We ran r²SCAN on RhBiTe in P213 (at 3 GPa) and found that its lattice parameter a is 6.510 angstrom, its mass density is 10.58 g cm⁻³, its mean nearest-neighbour (NN) spacing is 2.680 angstrom and its Te-site bond length averaged over the 4 nearest neighbours is 2.720 angstrom. Experimentally, RhBiTe (pyrite type) at ambient pressure has a density of 10.61 g/cm³ (298 K, X-ray density).
When rutile ruthenia is calculated with r²SCAN, the lattice parameter a is 4.483 angstrom, the c is 3.112 angstrom, the mass density is 7.064 g cm⁻³, the mean nearest-neighbour (NN) spacing is 1.936 angstrom, the shortest O–neighbor distance in the first coordination shell is 1.936 angstrom and the first-shell O bond distance (max.) is 1.986 angstrom. As measured, it has a = 4.51, c = 3.11 Å (tetragonal) and a density of 6.97 g/cm³ (rutile).
We ran r²SCAN on Hg4ZnSe4Te in Imm2 (+2% biaxial strain in the (001) plane) and found that its lattice parameter a is 4.432 angstrom, its b is 4.458 angstrom, its c is 30.04 angstrom, its mass density is 7.337 g cm⁻³, its mean nearest-neighbour (NN) spacing is 2.655 angstrom and its shortest Hg–neighbor distance in the first coordination shell is 2.687 angstrom.
We ran r²SCAN on Cd3Zn5Te8 in #160 (at 3 GPa) and found that its lattice parameter a is 4.342 angstrom, its c is 86.01 angstrom, its mass density is 5.979 g cm⁻³, its mean nearest-neighbour (NN) spacing is 2.640 angstrom, its shortest Te–neighbor distance in the first coordination shell is 2.597 angstrom and its first-shell Te bond distance (max.) is 2.765 angstrom.
When SrBaSb in I4/mmm is calculated with r²SCAN, the lattice parameter a is 5.079 angstrom, the c is 18.50 angstrom, the mass density is 4.826 g cm⁻³ and the mean nearest-neighbour (NN) spacing is 3.417 angstrom.
When C31H19N3 in #9 (at 3 GPa) is calculated with rVV10, the lattice parameter a is 16.01 angstrom, the b is 13.78 angstrom, the c is 8.356 angstrom, the mass density is 1.572 g cm⁻³, the mean nearest-neighbour (NN) spacing is 1.166 angstrom and the shortest H–neighbor distance in the first coordination shell is 1.082 angstrom.
When CsCl-type lead monosulfide is calculated with r²SCAN, the lattice parameter a is 3.637 angstrom, the mass density is 8.259 g cm⁻³ and the mean nearest-neighbour (NN) spacing is 3.150 angstrom. In the lab, PbS (cubic, Fm-3m) shows a density of 7500 kg/m³ (299 K).
When Na2OsCl6 in #148 (-1.5% biaxial strain in the (0001) plane) is calculated with r²SCAN+rVV10 (remark: doubtful), the lattice parameter a is 6.572 angstrom.
When SbNO in #24 (-4.5% uniaxial strain along [001]) is calculated with HSE06, the lattice parameter a is 5.457 angstrom, the b is 5.902 angstrom, the c is 7.545 angstrom, the mass density is 4.148 g cm⁻³, the mean nearest-neighbour (NN) spacing is 1.920 angstrom and the shortest N–neighbor distance in the first coordination shell is 1.918 angstrom.
When TaNbCN in #166 (+3.6% uniaxial strain along [0001]) is calculated with r²SCAN, the lattice parameter a is 3.120 angstrom, the c is 32.01 angstrom, the mass density is 11.07 g cm⁻³, the mean nearest-neighbour (NN) spacing is 2.203 angstrom, the shortest Ta–neighbor distance in the first coordination shell is 2.154 angstrom and the first-shell Ta bond distance (max.) is 2.319 angstrom.
We ran r²SCAN on Ti3Al7 in #12 (-2.4% biaxial strain in the (001) plane) and found that its lattice parameter a is 14.13 angstrom, its b is 3.801 angstrom, its c is 5.699 angstrom, its mass density is 3.652 g cm⁻³, its mean nearest-neighbour (NN) spacing is 2.683 angstrom and its shortest Ti–neighbor distance in the first coordination shell is 2.670 angstrom.
When Ag2CuAsSe4 in #5 is calculated with PBEsol, the lattice parameter a is 8.306 angstrom, the b is 10.98 angstrom, the c is 5.873 angstrom, the mass density is 5.871 g cm⁻³ and the mean nearest-neighbour (NN) spacing is 2.428 angstrom.